1. fluorinated bixbyite In2O3(111), with 3.4 F per nm², reaction In* + 3 F* + 3 CH4(g) → In vacancy + In(CH3)3(g) + 3 HF(g) at a top In atom (originally bonded to 3 O and 3 F), 1.78 nm² cell: r2SCAN+rVV10 (remark: this method missed its lab check on which materials etch) overall reaction energy per atom removed 9.39 eV
2. TiCl4 adsorbed on bare amorphous Al2O3, coverage 0.90 per nm², intact: r2SCAN+rVV10 (remark: one small patch, and a learned potential made the glass; at best metastable, as a reacted form is lower in r2SCAN+rVV10) E_def(surface) 1.97 eV, adsorbate deformation energy 2.70 eV, interaction energy of adsorbate and substrate frozen in their adsorbed geometries -7.17 eV, nonlocal dispersion contribution to the adsorption energy -0.42 eV, zero-point energy change upon adsorption (ΔZPE) 0.04 eV, maximum harmonic frequency of the adsorbate 577 cm-1